Simulation summary

## orthorhombic TiAu<sub>2</sub>Se<sub>3</sub> [Imm2]
HSE06 hybrid DFT results
calculated minimum direct band gap: 1.167 eV

## Sr2NBr [R3m], on the lattice of Ca2NBr
DFT-LDA results
calculated minimum direct band gap: 1.756 eV

## triclinic ordered AgTe<sub>0.25</sub>S<sub>1.75</sub> [P1], +1.2% equibiaxial strain in (001)
r2SCAN meta-GGA results
calculated minimum direct band gap: 1.577 eV

## orthorhombic ordered BaSe<sub>0.25</sub>Te<sub>0.75</sub> [Cmmm]
r2SCAN meta-GGA results
calculated minimum direct band gap: 2.010 eV

## rhombohedral ZnGeN<sub>2</sub> [R3m]
HSE06+D3(BJ) results
calculated minimum direct band gap: 0.568 eV
observed: ZnGeN2 (Pna21): band gap = 3.3 eV (approximate value)

## alpha-MgSO<sub>4</sub>
HSE06 hybrid DFT results
calculated minimum direct band gap: 7.965 eV

## monoclinic BeMg<sub>2</sub>S<sub>3</sub> [Cc], +3% [010]/[001] shear strain
HSE06 hybrid DFT results
calculated minimum direct band gap: 4.629 eV

## Pb2Ti3O8 [C2/m], +1% biaxial strain in the (010) plane
DFT-LDA results
calculated minimum direct band gap: 1.610 eV

## tetragonal Si<sub>5</sub>Ge [I-4m2]
HSE06 hybrid DFT results
calculated minimum direct band gap: 1.204 eV

## rhombohedral ZnAlInO<sub>4</sub> [R3m]
HSE06 hybrid DFT results
calculated minimum direct band gap: 3.621 eV

## tetragonal In<sub>2</sub>AgPSe<sub>2</sub> [I-4m2], -0.5% equibiaxial strain in (001)
HSE06 hybrid DFT results
calculated minimum direct band gap: 0.868 eV
total energy per atom referenced to zero strain: 0.276 meV atom⁻¹
⟨σ<sub>∥</sub>⟩ (tension positive): -0.320 GPa

## BeZnSe2 [I-42d]
DD-r²SCANH results
calculated minimum direct band gap: 3.984 eV

## KNa2Au3SbP [R3m], +1.6% biaxial strain in the (0001) plane, other dimensions held
MVS results
calculated minimum direct band gap: 0.971 eV

## trigonal K<sub>3</sub>H<sub>2</sub>Br [P-3m1]
PBEsol+D3(BJ)-ATM results
calculated minimum direct band gap: 3.664 eV

## KTlPb2Cl6 [R3]
TASK results
calculated minimum direct band gap: 4.467 eV

## Hg2MgSeTe2 [Cm]
HSEsol results
calculated minimum direct band gap: 0.721 eV

## monoclinic ZnMg<sub>5</sub>O<sub>6</sub> [P2/m]
optB88-vdW results
calculated minimum direct band gap: 3.673 eV

## monoclinic C<sub>2</sub>HgN<sub>2</sub>Se<sub>2</sub> [P2<sub>1</sub>/c]
GW (G0W0 from HSE06) results
calculated minimum direct band gap: 4.639 eV

## AgBi3O6 [P2/m]
DD-RSH-CAM results
calculated minimum direct band gap: 2.069 eV

## rock-salt BaO [Fm-3m], +2.4% uniaxial strain along [001], other dimensions held
DSH results
calculated minimum direct band gap: 4.639 eV
observed: unstrained BaO (NaCl type, Fm-3m): smallest direct gap = 3.98 eV (single crystal, 2 K, direct gap at X point)

## tetragonal ordered Mg<sub>0.5</sub>Cd<sub>0.5</sub>Se [P-4m2]
CAM-B3LYP results
calculated minimum direct band gap: 4.996 eV

## trigonal ordered Cd<sub>0.25</sub>Hg<sub>0.5</sub>Zn<sub>0.25</sub>Te [P3m1]
r²SCAN0 results
calculated minimum direct band gap: 1.541 eV

## orthorhombic GaYO<sub>3</sub> [Pcca]
DFT (PBEsol) results
calculated minimum direct band gap: 3.498 eV

## cubic BNbO<sub>4</sub> [F-43m]
r²SCAN+D3(BJ) results
calculated minimum direct band gap: 5.204 eV